Ti3MoCo2Si3 [Amm2] / SevenNet-l3i5 (machine-learned potential) / energy of formation: -0.8 eV/atom
SnCuPd4 [C2/m, #12] / DFT (PBEsol) / energy of formation: -0.3 eV/atom
GaCu2Ti3 [P4/mmm, #123] / HSE06 hybrid DFT (remark: doubtful: it includes the strain energy of another functional's geometry) / energy of formation: -0.1 eV/atom
NiCoTi2 [Amm2, #38] / HSE06 hybrid DFT (remark: doubtful: it includes the strain energy of another functional's geometry) / energy of formation: -0.2 eV/atom
YScIr [Pnma] / r²SCAN+rVV10 (remark: doubtful: it includes the strain energy of another functional's geometry) / energy of formation: -0.8 eV/atom
RhIrLaAs2 [P4/nmm, #129] / r2SCAN meta-GGA / energy of formation: -1.0 eV/atom
GeSiS3 [P21/c, #14] / rVV10 / energy of formation: -0.6 eV/atom
Al8Cu2Pt2CaSr3 [Cm, #8] / BEEF-vdW (remark: doubtful: it includes the strain energy of another functional's geometry) / energy of formation: -0.5 eV/atom
Pb2SnSTe2 [P3m1] / PET-OMat-S (machine-learned potential) / energy of formation: -0.4 eV/atom
Ga3Rh2IrFe3Ti2Hf [Cm, #8] / HSE06 hybrid DFT / energy of formation: -0.6 eV/atom
Al3GaInO8 [Cm, #8] / r2SCAN meta-GGA / energy of formation: -2.6 eV/atom
MgSr2Sb2 [Cmc21, #36] / HSE06 hybrid DFT / energy of formation: -1.1 eV/atom
MoTi3C3 [Cmcm, #63] / DFT (PBEsol) / energy of formation: -0.7 eV/atom
CaMgAu2 [R-3m] / r²SCAN+SOC (remark: doubtful: it includes the strain energy of another functional's geometry) / energy of formation: -0.7 eV/atom
Zn6AgCu5Sr6 [P-6, #174] / HSE06 hybrid DFT (remark: doubtful: it includes the strain energy of another functional's geometry) / energy of formation: -0.1 eV/atom
In4Ag5 [P-1, #2] / DFT (PBEsol) / energy of formation: 0.0 eV/atom
Cd8SeTe7 [R3m, #160] / WC (remark: doubtful: it includes the strain energy of another functional's geometry) / energy of formation: -0.3 eV/atom
SnCd2GeP2As2 [C2, #5] / DFT (PBEsol) / energy of formation: -0.1 eV/atom
Tl2TeCl2Br4 [C2/m, #12] / r2SCAN meta-GGA / energy of formation: -0.9 eV/atom
Sn2Te3 [Pnma, #62], 2D sheet, thickness 1 layer / MACE-MPA-0 (machine-learned potential) (remark: doubtful: it includes the strain energy of another functional's geometry) / energy of formation: -0.2 eV/atom
Al4SnInNi8Y2 [C2/m, #12] / r2SCAN meta-GGA / energy of formation: -0.4 eV/atom
YZr2N3 [I4/mmm] / SevenNet-l3i5 (machine-learned potential) / energy of formation: -1.7 eV/atom
AgSe2TaO7 [Cmcm, #63] / rev-vdW-DF2 / energy of formation: -1.5 eV/atom
NbPtSi [Pnma] / optB88-vdW (remark: doubtful: it includes the strain energy of another functional's geometry) / energy of formation: -0.7 eV/atom